Simulation summary

At the DFT (r2SCAN) level, the (100) surface of δ′-Ti2N (I41/amd) shows a work function of 3.26 eV.
According to r²SCAN+rVV10, CrO₅P (#62) has a shear modulus of 38 GPa and a Young's modulus of 91 GPa.
At the DFT (r2SCAN) level, TaLaN₃ (#14) shows a lattice thermal conductivity in its best direction at 300 K by the Boltzmann equation in r2SCAN of 6.79 W/(m K).
According to an optimally tuned hybrid (PBE-based), chalcopyrite ZnSiAs2 (I-42d) has a tuned share of exact exchange at short range of 26.4 % and a spread of the Wannier function that it's tuned on of 3.43 Å².
At the AMSET without the carriers' screening of phonons (r²SCAN's bands fitted to HSE06's, with spin-orbit coupling) level, Zn₂CdTe₃ (#9) shows a mobility of holes at 300 K by AMSET of 71 cm²/(V s), a peak power factor with holes at 300 K by AMSET of 7.6 μW/(cm K²), a Seebeck coefficient with 10¹⁹ holes per cm³ at 300 K by AMSET of 268 μV/K, a peak figure of merit with holes at 300 K for an assumed lattice of 0.19, a mobility of holes at 300 K by AMSET along the second-best axis of 70 cm²/(V s) and a rate at which polar phonons scatter holes in the pure crystal at 300 K of 46.7 per ps.
At the hybrid DFT (HSE06) level, AuRb₃Ge₄ (#59) shows a calculated least direct gap of 1.49 eV.
At the phonons alone in r²SCAN, at 300 K level, AlTi₂Ge₃ (#38) shows a mean free path of electrons at 300 K in r2SCAN, with any correction for spin-orbit coupling of 11.0 nm and a phonon-limited resistivity at 300 K in r2SCAN, with any correction for spin-orbit coupling of 23.28 μΩ cm.
According to r²SCAN+rVV10, BeSc₆Te₂ (#189) has a bulk modulus of 77 GPa.
According to r²SCAN+U, Cr₂YSbO₈ (#4) has a shear modulus of 34 GPa and a Young's modulus of 90 GPa.
At the r²SCAN+rVV10 level, La₂Ba₂Se₅ (#63) shows a shear modulus of 18 GPa and a Young's modulus of 48 GPa.
According to r²SCAN+rVV10, a (112)-oriented W₂Ca₂SrBa₃O₁₂ surface (#1) has a surface energy of 1.23 J/m2.
According to DFT (r2SCAN), a (110)-oriented Zn₂MgSe₃ surface (#36) has a surface energy of 0.40 J/m2.
According to Boltzmann equation in the hybrid HSE06, stannite copper cadmium tin sulfide (#121) has a ratio of the best direction's lattice thermal conductivity to the worst's at 300 K by the Boltzmann equation in HSE06 of 1.16, a lattice thermal conductivity in its worst direction at 300 K by the Boltzmann equation in HSE06 of 5.80 W/(m K), a mean width of the phonons, as a share of their frequency, in HSE06 at 300 K of 2.4 % and a mean lattice thermal conductivity at 300 K by the Boltzmann equation in HSE06 of 6.43 W/(m K).
According to DFT (r2SCAN), Pt₃S₂ (#155) has a magnetic moment of 0.00 μB/atom.
At the r²SCANh level, spinel zinc indate shows a volume of 12.6 Å³/atom.
At the r²SCAN+rVV10 level, a (303̄2)-oriented Sr₅Si₇ surface (#189) shows a surface energy of 0.79 J/m2.
At the DFT (PBEsol) level, Ta2NiAs (P21/m) shows a bulk modulus of 228 GPa.
According to DFT (r2SCAN), Li3Cu4Al2 (P-3m1) has a formation energy of -0.18 eV/atom.
According to HSE06+D3, Na2PtS2 (Cmc21) has a calculated least direct gap of 2.86 eV, a calculated band gap with spin-orbit coupling of 2.32 eV, a density of 5.44 g/cm³ and an energy above competing phases of -30 meV/atom.
At the hybrid DFT (HSE06) level, Si₂Se (#64) shows a calculated band gap of 0.16 eV.
According to r²SCAN+rVV10, SrY2Se4 (Pnma) has a density of 5.00 g/cm³, an energy above competing phases of -34 meV/atom and a cohesive energy of 5.34 eV/atom. In the lab, it shows a density of 5 g/cm³ (CaFe2O4 type, X-ray density).
At the DFT (r2SCAN) level, ZnGeAsP (#24) shows a lattice thermal conductivity in its best direction at 300 K by the Boltzmann equation in r2SCAN of 23.24 W/(m K).
According to DFT (r2SCAN), Er₂O₂Te (#139) has a shear modulus of 46 GPa and a Young's modulus of 117 GPa.
According to Eliashberg theory (on r²SCAN's linear response, with PBEsol's spin-orbit correction), TlCdZr₂ (#65) has a Sommerfeld coefficient γ in r2SCAN, with any correction for spin-orbit coupling of 8.24 mJ/(mol K²), a superconducting temperature by anisotropic Eliashberg theory in r2SCAN, with any correction for spin-orbit coupling of 0.0 K, an electron-phonon coupling λ of 0.30, a superconducting temperature by isotropic Eliashberg theory of 0.0 K, a product of λ and the phonons' mean square energy in r2SCAN, with any correction for spin-orbit coupling of 78 meV² and a logarithmic mean energy of the phonons that couple in r2SCAN, with any correction for spin-orbit coupling of 13.8 meV.